{"compound": "NbCoRu", "space_group": "P6₃/mmc", "method": "r2SCAN", "enthalpy of formation [eV atom⁻¹]": -0.2}
{"compound": "NaGaAlAsTe2", "space_group": "Pmm2", "system": "(011) surface", "method": "r2SCAN+rVV10", "γ_surf [J/m^2]": 0.5}
{"compound": "Al₄GeO₈", "space_group": "F-43m", "method": "r2SCAN", "enthalpy of formation [eV atom⁻¹]": -2.7}
{"compound": "Ti₆Fe₅In₂", "space_group": "I4/mmm", "method": "r2SCAN", "remark": "the magnetic order is undecided", "maximum local magnetic moment [μ_B]": 2.60, "magnetisation μ0M [T]": 0.23, "absolute spin polarisation at the Fermi level [%]": 18, "E(lowest non-FM order) − E(FM) [meV per magnetic atom]": 1}
{"compound": "Sr₂ZrSiO₆", "space_group": "Fm-3m", "method": "HSE06", "computed minimum direct band gap [eV]": 5.43}
{"compound": "Ga₁₅PbSnSb₁₅", "space_group": "R3m", "method": "r2SCAN+rVV10", "E_compound − E_competing phases [meV/atom]": 26}
{"compound": "Ca₄Bi₆O₁₃", "space_group": "Amm2", "system": "(1 0 0) face", "method": "r2SCAN", "γ_surf [J/m^2]": 0.5}
{"compound": "Cu₅Si", "space_group": "C2/m", "method": "r2SCAN", "net spin moment [μB/atom]": 0.0}
{"compound": "SrLaRu₂O₆", "space_group": "Pmn2₁", "method": "r2SCAN", "maximum local magnetic moment [μ_B]": 0.88, "magnetisation μ0M [T]": 0.28, "absolute spin polarisation at the Fermi level [%]": 100, "E(lowest non-FM order) − E(FM) [meV per magnetic atom]": 41}
{"compound": "Ba₃GeO", "space_group": "R-3", "system": "(10-14) face", "method": "r2SCAN", "γ_surf [J/m^2]": 0.2}
{"compound": "ordered CoGe₀.₂₅Si₁.₇₅", "space_group": "P-43m", "system": "dilute P impurity", "method": "r2SCAN", "dissolution energy of phosphorus [eV]": -0.74, "P dissolution enthalpy under solute-saturated conditions [eV]": -0.30, "misfit volume of P [Å3]": -3.9, "ΔH_sol(saturation) − ΔH_sol(elemental reference) [eV]": 0.44}
{"compound": "BeSnAs₂", "space_group": "Pna2₁", "method": "r2SCAN+rVV10", "net spin moment [μB/atom]": 0.0}
{"compound": "ordered K₁.₂Li₀.₈O", "space_group": "P222₁", "method": "HSE06", "computed minimum direct band gap [eV]": 2.63, "crystallographic density Dx [g/cm³]": 2.29, "E_compound − E_competing phases [meV/atom]": 30}
{"compound": "Mg2GeO4", "space_group": "Fd-3m", "method": "HSE06", "formation energy of the most stable exchange antisite pair [eV]": 2.54}
{"compound": "CsAcO₂", "space_group": "P4/nmm", "system": "(1 0 2) face", "method": "r2SCAN+rVV10", "γ_surf [J/m^2]": 0.3}
{"compound": "Mg₁₅OsBr₆Cl₂₆", "space_group": "C2/m", "method": "r2SCAN+rVV10", "enthalpy of formation [eV atom⁻¹]": -2.0}
{"compound": "Cu₂PdPtO₄", "space_group": "Pnnm", "method": "r2SCAN", "B0 [GPa]": 178}
{"compound": "ordered Ga₀.₂₅Al₃.₇₅CO₄", "space_group": "Pm", "method": "r2SCAN", "enthalpy of formation [eV atom⁻¹]": -2.4}
{"compound": "BiAsTe₃", "space_group": "C2/m", "method": "r2SCAN+U+rVV10", "exfoliation energy E_exf (dispersion term omitted) [meV/Å^2]": 9.2}
{"compound": "BaSe2", "space_group": "I4/mcm", "method": "r2SCAN+rVV10", "mean surface energy of the equilibrium morphology [J/m^2]": 0.57, "percentage of total facet area from the dominant form in the equilibrium morphology [%]": 64, "Wulff shape flatness": 1.12, "degree of elongation of the equilibrium particle shape": 1, "Wulff shape sphericity Ψ": 0.91, "5 nm particle formation energy [eV atom⁻¹]": -1.484}
{"compound": "Ti₁₆IrPt₁₅Ge₁₆", "space_group": "I-43m", "method": "r2SCAN", "crystallographic density Dx [g/cm³]": 9.96, "E_compound − E_competing phases [meV/atom]": 1, "atomisation energy per atom [eV atom⁻¹]": 5.74, "DOS at the Fermi level [per eV per atom]": 0.25}
{"compound": "Mg2PdO4", "space_group": "P1", "method": "r2SCAN", "net spin moment [μB/atom]": 0.0}
{"compound": "CuGePS", "space_group": "Pca2₁", "method": "r2SCAN", "enthalpy of formation [eV atom⁻¹]": -0.3}
{"compound": "RbNbO₃", "space_group": "R3m", "method": "PBEsol", "crystallographic density Dx [g/cm³]": 5.60, "E_compound − E_competing phases [meV/atom]": 22}
{"compound": "KNdCuWO₆", "space_group": "P2₁", "method": "HSE06", "remark": "4f levels left out", "computed electronic band gap [eV]": 3.8}
{"compound": "Li₂SrGe", "space_group": "Pmmn", "method": "r2SCAN", "mean atomic volume [Å^3/atom]": 23}
{"compound": "Ni₇Cu₅", "space_group": "P6₃", "method": "r2SCAN", "G [GPa]": 75, "elastic modulus [GPa]": 198}
{"compound": "RhCuCd₂Sb₂", "space_group": "I-42d", "method": "r2SCAN+rVV10", "mean atomic volume [Å^3/atom]": 21}
{"compound": "Ni₄Al₃Ge", "space_group": "Im-3m", "system": "(1 1 0) face, no spin", "method": "LDA", "γ_surf [J/m^2]": 1.6}
{"compound": "LaBiO₃", "space_group": "P4/nmm", "method": "r2SCAN+U", "net spin moment [μB/atom]": 0.0}
{"compound": "NaTlSr₃O₄", "space_group": "R-3m", "method": "r2SCAN+rVV10", "net spin moment [μB/atom]": 0.0}
{"compound": "AcAl₂", "space_group": "P6/mmm", "system": "(11-22) face", "method": "r2SCAN", "work function φ [eV]": 3.5}